compound  space group  case  functional  result
Ca3N  P63/mcm  neutral N vacancy, 24-atom cell  HSE06  N(E) within ~0.4 eV of E$_F$ 0.475 states/eV per atom
palladium zirconium tungsten selenide PdZrWSe$_6$  -  sheet  mBEEF  N(E) within ~0.4 eV of E$_F$ 0.243 states/eV per atom
trigonal TiPt$_4$S$_4$Se$_6$  P3m1, trigonal  neutral native Ti interstitial, supercell size: 45 atoms  r²SCAN  N(E) within ~0.4 eV of E$_F$ 0.332 states/eV per atom
Sc4AgAuHgAl  C2/m  -  r²SCAN  N(E) within ~0.4 eV of E$_F$ 0.719 states/eV per atom; formation energy referenced to the R-3m phases of Sc$_4$Ag$_2$HgAl and Sc$_4$Au$_2$HgAl -3.346 meV/atom